Simulation summary

At the HSE06 ΔSCF on r2SCAN+rVV10 geometries level, a surface Hf atom (bonded to 6 O, and to O of the adsorbate; 1.6 Å below the adsorbate-free surface's top heavy atom) beside the adsorbed product of the step O-Zr(C5H5)(NMe2)2* + H2O → O-Zr(C5H5)(NMe2)(OH)* + HNMe2 (earlier: ZrCp(NMe2)3 binds at O-H and loses NMe2 as HNMe2) on OH-terminated m-HfO2(-111) (terminal OH: 2.3 nm⁻², bridging OH: 2.3 nm⁻²) (coverage 0.76 per nm²) (remark: its lab check passed, but had no case like this; the product may have lower forms; less sure for a transition metal in a compound) shows a Hf 4f7/2 CLS relative to the substrate component of 0.17 eV.